Calculated properties

[r2SCAN+rVV10 with HSE06 band edges] cubic FeS₂(100)/cubic SrTiO₃(100) heterointerface: VBO (film − the substrate) = 0.0901 eV, CBO (film − the substrate) = -1.01 eV
[r2SCAN+rVV10 with HSE06 band edges] half-Heusler VFeSb(110)/tetragonal CuInS₂(110) heterointerface: VBO (film − the substrate) = 0.780 eV, CBO (film − the substrate) = 1.04 eV
[r2SCAN+rVV10 with HSE06 band edges] zinc-blende ZnTe(110)/cubic Cu₃TaS₄(110) heterointerface: VBO (film − the substrate) = 0.657 eV, CBO (film − the substrate) = -0.156 eV
[r2SCAN+rVV10 with HSE06 band edges] orthorhombic Ca₂Si(100)/chalcopyrite CuBS₂(103) heterointerface: VBO (film − the substrate) = 1.92 eV, CBO (film − the substrate) = -0.143 eV
[r2SCAN+rVV10 with HSE06 band edges] cubic TbNiSb(100)/cubic AgCl(100) heterointerface (remark: 4f levels left out): VBO (film − the substrate) = 0.721 eV, CBO (film − the substrate) = -1.19 eV
[r2SCAN+rVV10 with HSE06 band edges] rhombohedral GeSb₂Te₄(0001)/rock-salt MgO(100) heterointerface: VBO (film − the substrate) = 1.77 eV, CBO (film − the substrate) = -4.69 eV
[r2SCAN+rVV10 with HSE06 band edges] cubic Si(100)/tetragonal Sr₄P₂O(001) heterointerface: VBO (film − the substrate) = 0.491 eV, CBO (film − the substrate) = -0.298 eV
[r2SCAN+rVV10 with HSE06 band edges] X₁-La₂SiO₅(010)/rhombohedral KSmS₂(10-14) heterointerface (remark: 4f levels left out): VBO (film − the substrate) = -1.62 eV, CBO (film − the substrate) = 1.54 eV